isolated Au adatom on Cu(100) under 1.5% biaxial tensile strain | r2SCAN+rVV10 | distance to the nearest Cu atom (at the easiest hop's saddle): 2.43 Å | height above the clean surface's outermost atom (at the easiest hop's saddle): 1.99 Å | Bader charge (at the easiest hop's saddle): -0.37 e | magnitude of its Hirshfeld spin moment (at the easiest hop's saddle): 0.00 μB